* LiScF4 (space group I41/a): r²SCAN magnetic moment 0.00 μB per atom